First-principles data

| compound | space group | case | theory | remark | result |
|---|---|---|---|---|---|
| TiCoPtAl | I$\bar{4}$m2, no. 119 | - | r²SCAN-L | - | average band velocity magnitude at E$_F$ 2.419 10⁵ m/s |
| RhAg$_2$ | I4/mmm, no. 139 | - | HSE06 | - | density of electronic states g(E) within roughly 0.2 eV on either side of the Fermi level 0.379 states/eV per atom; spin polarization near the Fermi level -34.78 %; maximum site-projected spin moment 1.312 μ_B |
| Sr$_2$In$_3$Sn | Cm, no. 8 | - | PBEsol | - | polycrystalline P-wave velocity 3.291 km s⁻¹; v$_t$ (polycrystal) 1.792 km s⁻¹; Θ$_D$ (elastic) 193.3 K |
| In$_5$P$_3$As$_2$ | C2, no. 5 | - | PBEsol | - | lowest optical-branch frequency at the BZ center (negative for an imaginary mode) 63.25 cm^-1 |
| Ba$_2$MgS$_2$Br$_2$ | I4/mmm, no. 139 | - | PET-OMat-S+D3(BJ) (machine-learned potential) | - | bulk elastic modulus 39 GPa |
| SrMgTi$_2$N$_4$ | P4mm, no. 99 | - | PBEsol | doubtful | mean high-frequency relative permittivity 10.27; n$_{avg}$ (long-wavelength limit, mean over directions) 3.204 |
| Li$_2$HfI$_6$ | P$\bar{3}$1m, no. 162 | - | r²SCAN+rVV10 | - | ΔH$_f$ -1.47 eV/atom |
| Ba$_4$In$_3$Ga$_3$Si$_2$ | Imm2, no. 44 | - | r²SCAN+SOC | - | calculated band gap E$_g$ 0.00 eV |
| TaP (tantalum phosphide) | I4$_1$md, no. 109 | +0.8% biaxial strain in the (001) plane | r²SCAN | - | volume 15.9 A^3/atom |
| RuCu4 | I4/mmm | - | PBEsol | - | elastic constant C$_{33}$ 226.8 GPa; elastic constant C$_{44}$ 105.4 GPa; orientationally averaged unscreened plasma frequency 6.344 eV; in-plane Drude plasma frequency 7.034 eV; ħω_p,c 4.668 eV; ⟨ρλ⟩ (orientational average) 7.141 10⁻¹⁶ Ω m² |
| CaAg$_2$S$_4$ | I4$_1$/a, no. 88 | - | HSE06 | - | calculated minimum direct band gap 0.329 eV |
| CdZn$_3$S$_3$Te | P3m1, no. 156 | +0.75% uniaxial strain along [1-100] | PET-MAD-S 1.6 (machine-learned potential) | - | E(ε) − E(0) 0.273 meV/atom; tension-positive uniaxial stress 0.509 GPa |